## monoclinic RbNiPaTe₄ (space group P2₁/m, No. 11)
r2SCAN+rVV10 results
Ni–Te nearest-neighbor distance: 2.46 Å
Pa–Te nearest-neighbor distance: 2.96 Å
Rb–Te nearest-neighbor distance: 3.53 Å

## rhombohedral Hf₃Zn₇Al₂ (space group R-3m, No. 166)
DFT-r2SCAN results
smallest zinc–zinc separation d_min: 2.52 Å
Zn–Al nearest-neighbor distance: 2.57 Å
Hf–Zn nearest-neighbor distance: 2.93 Å
Hf–Al nearest-neighbor distance: 2.98 Å

## monoclinic TlRhF₅ (space group C2/c, No. 15)
DFT-r2SCAN results
Rh–F nearest-neighbor distance: 1.89 Å
Tl–F nearest-neighbor distance: 2.64 Å

## tetragonal MgGa₂O₄ (space group P4₁22, No. 91)
DFT-r2SCAN results
Ga–O nearest-neighbor distance: 1.86 Å
Mg–O nearest-neighbor distance: 2.04 Å

## cubic YMg₂Al (space group F-43m, No. 216)
DFT-r2SCAN results
smallest magnesium–magnesium separation d_min: 3.07 Å
Y–Al nearest-neighbor distance: 3.07 Å

## monoclinic V₂Mo₃Cr₂ (space group C2/m, No. 12)
DFT-r2SCAN results
V–Cr nearest-neighbor distance: 2.60 Å
V–Mo nearest-neighbor distance: 2.62 Å
smallest molybdenum–molybdenum separation d_min: 2.64 Å

## tetragonal Sc₃Co₂Ru (space group P4/mmm, No. 123)
DFT-r2SCAN results
Sc–Co nearest-neighbor distance: 2.72 Å
Sc–Ru nearest-neighbor distance: 2.75 Å

## tetragonal Zr₄RuCu₃ (space group P4/mmm, No. 123)
DFT-r2SCAN results
Zr–Cu nearest-neighbor distance: 2.82 Å
Zr–Ru nearest-neighbor distance: 2.82 Å

## orthorhombic In₂Sn₅ (space group Immm, No. 71)
DFT-r2SCAN results
In–Sn nearest-neighbor distance: 3.11 Å
smallest tin–tin separation d_min: 3.18 Å

## tetragonal ThMn₂Ge₂ (space group I4/mmm, No. 139)
DFT-r2SCAN results
Mn–Ge nearest-neighbor distance: 2.53 Å
Th–Ge nearest-neighbor distance: 3.19 Å

## monoclinic SrGeIrO₅ (space group C2/c, No. 15)
DFT-r2SCAN results
Ge–O nearest-neighbor distance: 1.75 Å
Ir–O nearest-neighbor distance: 1.91 Å
Sr–O nearest-neighbor distance: 2.48 Å

## monoclinic HgHF₃ (space group P2₁/c, No. 14)
DFT-r2SCAN results
H–F nearest-neighbor distance: 1.05 Å
Hg–F nearest-neighbor distance: 2.26 Å

## monoclinic Ti₄ZnSn (space group C2/m, No. 12)
DFT-r2SCAN results
Ti–Zn nearest-neighbor distance: 2.75 Å
smallest titanium–titanium separation d_min: 2.76 Å
Ti–Sn nearest-neighbor distance: 2.88 Å

## monoclinic Ca₂Ag₃USe₆ (space group C2/m, No. 12)
r2SCAN+rVV10 results
Ag–Se nearest-neighbor distance: 2.76 Å
U–Se nearest-neighbor distance: 2.76 Å
Ca–Se nearest-neighbor distance: 2.90 Å

## rhombohedral BaMg₂V₂O₈ (space group R-3, No. 148)
DFT-r2SCAN results
V–O nearest-neighbor distance: 1.66 Å
Mg–O nearest-neighbor distance: 2.07 Å
Ba–O nearest-neighbor distance: 2.95 Å

## monoclinic Cs₃K₂P₄ (space group C2/m, No. 12)
r2SCAN+rVV10 results
smallest phosphorus–phosphorus separation d_min: 2.18 Å
K–P nearest-neighbor distance: 3.33 Å
Cs–P nearest-neighbor distance: 3.54 Å